Calculated properties

At the r2SCAN+rVV10 level, matlockite-type BaIF in P4/nmm (at 300 K) shows a 50% thermal conductivity accumulation frequency of 51 1/cm and a 90% thermal conductivity accumulation frequency of 91 1/cm.